1. rutile GeO2 (P42/mnm) with Sb on 6.25% of the Ge sites (2.2×10²¹ cm⁻³), periodic array of neutral dopants, at the undoped r2SCAN lattice, no spin-orbit coupling: TASK on r2SCAN geometries (remark: not checked against measurements) dopant scattering potential for electrons (rms matrix element times cell volume, between states 0.90 Å⁻¹ apart and 1.89 eV from the band edge) 110 eV Å³
2. indium gallium zinc oxide (P2/m, no. 10), O self-interstitial neighboring an Al-for-Ga substitution, cation-ordered cell, M = 1 μB at charge -1, M = 0 μB at charge -2, metastable structure in charge state -2: DD-r2SCAN (remark: one charge is never the lowest (negative U); the pair isn't bound at some charges; such values missed their lab check) vertical photoionization energy (electron release from charge -2) 2.52 eV, vertical emission energy if radiative (hole capture at charge -2) 1.57 eV
3. Sn on Zn's site with added H near the interface of amorphous Al2O3 on ZnO(11-20), at a depth of 2.3 Å in the ZnO from interface 1: r2SCAN meta-GGA (remark: one site in one model; a metastable level in HSE06; the same calculation in HSE06 missed its lab check) transition level above valence band of ZnO (+2/+1) 0.83 eV
4. hydroxylated h-La2O3(0001) slab carrying 10.0 OH groups per nm², band of the O-H stretch of weakly hydrogen-bonded OH bonded to two La (mixed with the O-H stretch of OH bonded to three La; one mode per cell), simulation cell of 1.2 nm²: r2SCAN+rVV10 (remark: not checked against measurements; one of several forms of this termination) infrared intensity (per cell, field normal to the surface) 1.4 km/mol
5. amorphous indium-zinc oxide (1:3 In:Zn), Zn atom (bonded to 4 O; to 5 O without the defect; 2.75 Å from the defect) at an O vacancy with one H 4.1 Å away (charge -1; as H on metal; the missing O was bonded to 1 In and 3 Zn; the metals nearest to the vacant site are In at 1.4 Å, Zn at 1.8 Å, Zn at 2.1 Å, Zn at 2.7 Å and Zn at 3.3 Å): r2SCAN meta-GGA (remark: not checked against measurements; a learned potential made the glass; it may ionize in a larger cell; metals trap two of the electrons, and in HSE06 such forms are almost never as stable as charge +1; without the cell's charged background, about 0.2 eV higher per unit of positive charge; with the core hole its sign may differ) initial-state Zn 1s binding-energy shift (relative to its element's mean in the defect-free film) 0.14 eV, initial-state Zn 1s binding-energy shift (relative to the same atom without the defect) 0.20 eV
6. otherwise clean InP(110) surface, reaction H* + H* → H2(g) (recombinative desorption) at two bonded surface atoms (In-H and P-H), surface supercell of 1.47 nm²: r2SCAN+rVV10 (remark: this method missed its lab check on barriers; a higher saddle may lie on the way) activation barrier 1.65 eV, reverse barrier (from the adsorbed products) 1.46 eV
7. C (Fd-3m), N on C's site next to N on C's site, charge +1, spin 1/2, about D3d symmetry, nucleus: C with 4 C at 1.53 to 1.54 Å, 2.37 Å from the atom with the most spin, mean of 6 alike: r2SCAN on HSE06 geometries (remark: in a test radical the isotropic part was over 25% off the all-electron value) isotropic ¹³C hyperfine coupling a 13.9 MHz, axial ¹³C hyperfine coupling b (A∥ = a + 2b) 2.31 MHz
8. hydroxylated monoclinic HfO2(-111) slab carrying 2.3 terminal OH groups, 2.3 bridging OH groups and 2.3 H2O molecules per square nanometer of surface, N atom (in C4H13N2Si; bonded to 2 C and Si) of the adsorbed product of the step O-H* + SiH(NMe2)3 → O-SiH(NMe2)2* + HNMe2, coverage 0.76 × 10¹⁴ cm⁻²: PBEsol ΔSCF on r2SCAN+rVV10 geometries (remark: its lab check passed, but had no case like this; the product may have lower forms) core-level N 1s binding energy (from the vacuum level of the adsorbate-free surface, calibrated to one measured line) 403.63 eV
9. atomic W adsorbed on Si-terminated tetragonal WSi2(112) precovered with 4.8 CH per nm², A = 1.24 nm²: optB88-vdW//rev-vdW-DF2 (remark: the same calculation in rev-vdW-DF2 missed its lab check on clean surfaces; the layer rearranges into a higher form than its reference, and a lower one may exist) formation energy (against W(s)) 1.26 eV, change in adsorption energy from the clean surface (positive if weaker) -0.18 eV
10. Sn substituting for Ti in amorphous Ti38B25N37, mean across local environments, one per site: PBEsol on r2SCAN geometries (remark: not checked against measurements; a learned potential made the glass; some hops don't start from their lowest state; sites were chosen for an easy hop of the host's atom) barrier to hop into a neighbouring Ti vacancy 0.18 eV
11. CH3CH2OH* dissociating to CH3CHOH* + H* on Ru(0001) at 1.9 chd/nm², 1.59 nm² cell, chd: 1,3-cyclohexadiene: rev-vdW-DF2 (remark: this method missed its lab check on clean surfaces' barriers; the clean surface's cell may differ in width) energy of the transition state less that on the clean surface, both relative to the gas 0.25 eV
12. V_O + H near the Al2O3/In0.5Ga0.5As(110) interface, 0.3 Å inside the amorphous Al2O3 layer, measured from interface 1 with the upper (110) face of In0.5Ga0.5As: HISS (remark: one site in one model; includes a wider rearrangement of the stack; the passivant doesn't stay bonded at the defect; its depth differs with its charge; not checked against measurements) binding energy (positive if bound) relative to a free H atom (Fermi level at mid-gap of In0.5Ga0.5As) 2.76 eV, binding energy (positive if bound) relative to a free H atom (Fermi level at the CBM of In0.5Ga0.5As) 2.34 eV
13. the gas-phase protolysis HfI4 + CH3C(O)OH → Hf(CH3C(O)O)I3 + HI: PBE0-D3(BJ)//ωB97X-D3(BJ) (remark: the same calculation in ωB97M-V missed its lab check on activation energies) activation enthalpy at 298 K (from separated reactants, singlet path) -1.5 kJ/mol
14. ZrO2 in the antipolar orthorhombic phase, space group Pbca (No. 61), coherent with the (101) plane of the polar phase at +3% biaxial strain, in its own most stable orientation: r2SCAN meta-GGA (remark: not checked against measurements) energy relative to the polar Pca21 film 2.7 meV per formula unit
15. I-adsorbed Rh(100) (θ = 7.0 I/nm², initially adsorbate-free surface), reaction I(g) → I(surface), cell area 1.15 nm²: RPBE//r2SCAN+rVV10 (remark: r2SCAN+rVV10 missed its lab check; r2SCAN+rVV10's magnetism here may be an artefact) mean reaction energy (from zero up to this coverage) -2.33 eV
16. amorphous Si3N4 surface carrying 4.3 × 10¹⁴ NH2/cm² and 4.3 × 10¹⁴ NH/cm², band of the antisymmetric N-H stretch of weakly hydrogen-bonded NH2 bonded to Si (one mode per cell) at the reacting site after the step N-H* + Hf(NMe2)4 → N-Hf(NMe2)3* + HNMe2, simulation cell of 1.2 nm²: r2SCAN+rVV10 (remark: such values missed their lab check in r2SCAN+rVV10; one small patch, and a learned potential made the glass; the product may have lower forms) harmonic wavenumber 3554 cm-1, harmonic wavenumber with D in place of H 2618 cm-1
17. B3 aluminum monophosphide, interstitial Ni atom, charge state q = 0: r2SCAN + T-matrix and Boltzmann transport (remark: this method missed its lab check; rough, as an atom is too loosely held to be harmonic) threshold defect concentration (lowering the lattice thermal conductivity at 300 K by 10%) 9.9e+18 cm⁻³, threshold defect concentration (lowering the lattice thermal conductivity at 300 K by 50%) 1.7e+20 cm⁻³
18. wurtzite GaN (P63mc), S on N's site next to a vacancy of Ga, charge -1, spin 1/2, about C1 symmetry, nucleus: Ga with 4 N at 1.94 to 1.95 Å, 4.73 Å from the atom with the most spin: PBEsol on HSE06 geometries (remark: the isotropic part lacks core polarization) isotropic ⁶⁹Ga hyperfine coupling a 5.58 MHz, axial ⁶⁹Ga hyperfine coupling b (A∥ = a + 2b) 1.84 MHz
19. the reaction Cu(hfac)(cod)* → Cu(CF3C(O)CC(CF3)O)(cod)* + H* on Al-terminated θ-CuAl2(001) precovered with 3.8 C2H5 per nm², 1.83 nm² cell, cod: 1,5-cyclooctadiene, hfac: hexafluoroacetylacetonate: harmonic transition-state theory on r2SCAN+rVV10//rev-vdW-DF2 (remark: the same calculation in rev-vdW-DF2 missed its lab check on clean surfaces' barriers; the layer rearranges into a higher form than its reference, and a lower one may exist; an adsorbed state may be short-lived; it may split as it lands; the surface itself rearranges; may be too fast, as any rise to the separated fragments isn't counted) log10 of the forward rate constant in s⁻¹ (200 °C) -10.6, log10 of the forward rate constant in s⁻¹ (300 °C) -6.4, log10 of the forward rate constant in s⁻¹ (400 °C) -3.4
20. transition state of the gas-phase abstraction Cu(acac)2 + O → Cu(CH3C(O)CHC(CH2)O)(acac) + OH, doublet path; acac: acetylacetonate: ωB97X-D3(BJ) magnitude of the imaginary frequency 1836 cm-1, Cu-O distance (additional bond between the two reactants) 1.80 Å, Cu-O Mayer bond order (additional bond between the two reactants) 0.93, total Hirshfeld charge on the first reactant's atoms 0.30 e, net spin population on the first reactant's atoms 0.32
21. amorphous In-Ga-Zn oxide (In:Ga:Zn = 3:2:1), 12 Zn atoms, defect-free, quenched sample 8: r2SCAN meta-GGA (remark: not checked against measurements; a learned potential made the glass) mean initial-state Zn 1s binding-energy shift (of the 8 bonded to 4 O, relative to the mean of all) 0.04 eV, mean initial-state Zn 1s binding-energy shift (of the 4 bonded to 5 O, relative to the mean of all) -0.08 eV
22. titanium trialuminide (I4/mmm, no. 139), D022 structure, [110] tensile loading, all other stress components relaxed to zero: r2SCAN meta-GGA (remark: run without spin, though a magnetic state lies lower at the highest stress) true tensile stress (at 1% tensile strain) 2.68 GPa, true tensile stress (at 2.5% tensile strain) 6.26 GPa, true tensile stress (at 5% tensile strain) 11.2 GPa, true tensile stress (at 7.5% tensile strain) 15.0 GPa, true tensile stress (at 10% tensile strain) 17.8 GPa, true tensile stress (at 12.5% tensile strain) 19.6 GPa
23. bare ZnS(110) (zinc-blende phase), etch step COF2(g) → COF (on 1 S) + F (on 1 Zn) (COF2 breaking its C-F bond), cell area 1.22 nm²: r2SCAN+rVV10 (remark: not checked against measurements) adsorption energy before reaction (negative if bound) -0.58 eV, reaction energy (from the separated reactants to the product) -0.01 eV
24. RuCpEt(CO)2 adsorbed on bare Cu(111), coverage 1.14 per nm², intact: rev-vdW-DF2 (remark: the same calculation in r2SCAN+rVV10 missed its lab check) adsorption energy (negative if bound) -0.47 eV